Computed values

compound; space group; system; theory; remark; net spin moment of the cell [μB]; largest spin moment on one atom [μB]
K2TaNbO6; Imm2; neutral O vacancy (site 2 of 3), 30-atom cell; DFT-LDA; doubtful; 0.428; 0.137
HfNb3O6; R-3, rhombohedral; hafnium-site lutetium, site fraction 1/4; SOGGA; doubtful: the moment doesn't fit the electron count, so bands are partly filled on this k-mesh; 0.710; 0.065
Hf4TiS10; P-3m1, trigonal; titanium-site antimony, site fraction 1/4; TM; doubtful: the moment doesn't fit the electron count, so bands are partly filled on this k-mesh; 0.778; 0.114
As2Se3; C2/m; Ru substituting for As (6-fold site), 1 in 12; r2SCAN+rVV10; doubtful: the moment doesn't fit the electron count, so bands are partly filled on this k-mesh; 0.750; 0.396
K5AuO2Te; P4/mmm; neutral Te-on-Au antisite, 36-atom cell; r2SCAN meta-GGA; -; 1; 0.245
Ca6SnO8; Fm-3m, cubic; oxygen-site hydrogen (6-fold site), site fraction 1/16; r2SCAN meta-GGA; doubtful; 0.123; 0.006
NbO; Pm-3m; Er substituting for Nb, 1 in 12; HISS; -; 2.506; 2.569
GeGa2O4; Ama2; Cd substituting for Ga, 1 in 12; r2SCAN meta-GGA; -; 1; 0.181